{"formula": "Si(100)-(2×1):H surface (initially one H per dimer atom) with HCl added at a coverage of 2.5 nm⁻²", "case": "recoil ejection of SiHCl from the surface, single trajectory, recoil energy 7.115 eV, whole SiHCl group kicked along the outward surface normal, 2 Si–Si bonds to the surface, group's Si atom 3.12 Å below the topmost atom, 1.18 nm² cell, 0 K", "xc": "r²SCAN molecular dynamics", "force on SiHCl at 191.17 fs (positive back toward the surface) [eV/Å]": 0.05}